Calculations on NbPtSi (010) [Pnma] (d_slab = 9.5 Å) with DFT (r2SCAN) yield a D(E) averaged from about 0.2 eV below to about 0.2 eV above EF of 0.674 states/eV per atom.
With DFT (r2SCAN), we obtain for the (100) surface of V9Ir [C2/m] (18.0 Å film) a D(E) averaged from about 0.2 eV below to about 0.2 eV above EF of 1.213 states/eV per atom.
With DFT (r2SCAN), we obtain for LaNiPdSb₂ [P4/nmm] a D(E) averaged from about 0.2 eV below to about 0.2 eV above EF of 0.385 states/eV per atom.
Calculations on the (100) surface of Ru2Co3 [C2/m] (7.2 Å film) with r²SCAN+rVV10 yield a D(E) averaged from about 0.2 eV below to about 0.2 eV above EF of 0.892 states/eV per atom, a spin polarization near EF of -3.17 % and a maximum local spin moment of 2.095 Bohr magnetons.
Calculations on Pd₅Pt [C2/m] with optPBE-vdW yield a D(E) averaged from about 0.2 eV below to about 0.2 eV above EF of 2.129 states/eV per atom.
Calculations on the (010) surface of Ca2NiCuSn4 [Amm2] (10.9 Å film) with BEEF-vdW yield a D(E) averaged from about 0.2 eV below to about 0.2 eV above EF of 0.480 states/eV per atom.
Calculations on CuLaMgZn (110) [F4̄3m] (d_slab = 7.3 Å) with DFT (r2SCAN) yield a D(E) averaged from about 0.2 eV below to about 0.2 eV above EF of 0.814 states/eV per atom.
Calculations on Ta3Mo [I4/mmm] with DFT-LDA yield a D(E) averaged from about 0.2 eV below to about 0.2 eV above EF of 1.043 states/eV per atom.